Formula; Symmetry; Method; Result
Hf4N3O2(0001); R-3m; the study of adsorption in HSE06+D4 (starting from r2SCAN's structures); HSE06-D4 E_ad of H 0.67 eV
HgO7Zn6; C2; r2SCAN meta-GGA; electronic contribution to the dielectric constant from r2SCAN 4.86
Pt2TlIn; P-6m2; r2SCAN meta-GGA; bulk modulus B_0 119 GPa
Al14BCo16Si; Cmmm; r2SCAN meta-GGA; net magnetization 0.00 μ_B/atom